Simulation summary

manganese dioxide (MnO2) (space group Pnnm, orthorhombic), neutral O vacancy, periodic cell with 24 atoms by PBEsol+DMFT => largest long-lived d-shell local moment in the paramagnetic state 3.666 μB, largest instantaneous d-shell magnetic moment 3.792 μB